First-principles data

hexagonal BN, Be<sub>B</sub>-V<sub>N</sub>, at the measured lattice, charge -2, atom: B with 2 N at 1.51 to 1.58 Å, 1 B at 1.92 Å and 1 Be at 2.10 Å, 1.2 Å from the defect; r2SCAN meta-GGA; QTAIM atomic charge of B in the ground state: 0.89 e; Δq<sub>Bader</sub>(B) relative to the pristine bulk: -1.33 e